First-principles data

| Compound | Space group | System | Theory | Remark | Result |
|---|---|---|---|---|---|
| PdTaGe | P6̄m2, hexagonal | - | WC | doubtful: the cell isn't fully relaxed | calculated band gap 0.00 eV |
| Co₂CdP₂ | I4/mmm, tetragonal | biaxial ε∥ = -0.75%, (100) plane | MACE-MPA-0 (machine-learned potential) | - | lowest optical phonon at the zone centre (negative if imaginary) 112.5 cm⁻¹ |